Simulation summary

ReAl12 (Im-3), (001) surface, 7.5 Å film by PBEsol (remark: doubtful) -> mean density of states in a window of roughly ±0.2 eV centred on EF 0.310 states/eV per atom